Computed values

GGA-PBEsol predicts that H_{i} (q = 0) in Ba3PdSn3 in P-1 (28-site supercell) has an average DOS within approximately ±0.4 eV of the Fermi level of 0.575 states/eV per atom.
rVV10 predicts that v_{Sb} (q = 0) in GaGeSb in P-3m1 (24-site supercell) has an average DOS within approximately ±0.4 eV of the Fermi level of 0.171 states/eV per atom.
HSE06 gives I_{Se} (site 3 of 3) in La6GeSe5 in C2/m (1 in every 15 substituted) an average DOS within approximately ±0.4 eV of the Fermi level of 0.402 states/eV per atom.
r²SCAN gives W3Al in Pm-3n an average DOS within approximately ±0.4 eV of the Fermi level of 0.372 states/eV per atom.
r²SCAN gives Mo_{Ti} in Cu3Au-type TiIr3 (1 in every 8 substituted) an average DOS within approximately ±0.4 eV of the Fermi level of 0.624 states/eV per atom.
GGA-PBEsol predicts that v_{Pt} (q = 0) in Y5Rh2Pt in Fmmm (32-site supercell) has an average DOS within approximately ±0.4 eV of the Fermi level of 0.900 states/eV per atom.
GGA-PBEsol gives S_{O} (next to 2 Sb) in Ba3AlSb2O9 in P-3m1 (1 in every 18 substituted) an average DOS within approximately ±0.4 eV of the Fermi level of 0.068 states/eV per atom.
r2SCAN+rVV10 predicts that TaSn3S6Se2 in Pm has an average DOS within approximately ±0.4 eV of the Fermi level of 0.173 states/eV per atom.
HSE06 gives v_{Ni} (q = 0) (13-fold site) in Ni5As2 in C2/c (28-site supercell) an average DOS within approximately ±0.4 eV of the Fermi level of 0.389 states/eV per atom.
HSEsol gives Ir_{Pt} in cubic Laves phase EuPt2 (1 in every 16 substituted) (remark: doubtful) an average DOS within approximately ±0.4 eV of the Fermi level of 0.477 states/eV per atom.
LDA predicts that Ga substituting for Si in HfWSi in Pnma (1 in 8) has an average DOS within approximately ±0.4 eV of the Fermi level of 0.366 states/eV per atom.
HISS gives TaAu5 in Amm2 an average DOS within approximately ±0.4 eV of the Fermi level of 0.388 states/eV per atom.
r²SCAN gives v_{S} (q = 0) (site 1 of 2) in Sc4S3 in Cmmm (28-site supercell) an average DOS within approximately ±0.4 eV of the Fermi level of 0.601 states/eV per atom.
HSE03 predicts that a neutral Ge interstitial in CaLaAuGe in F-43m (32-atom cell) has an average DOS within approximately ±0.4 eV of the Fermi level of 0.308 states/eV per atom.
HSE06 gives Ga_{Ti} in CaTi2O4 in Cmcm (1 in every 12 substituted) (remark: doubtful: the cell isn't fully relaxed) an average DOS within approximately ±0.4 eV of the Fermi level of 0.127 states/eV per atom.
HSE06+D3(BJ) predicts that S_{P} in AsP in R-3m (1 in every 26 substituted) has an average DOS within approximately ±0.4 eV of the Fermi level of 0.134 states/eV per atom.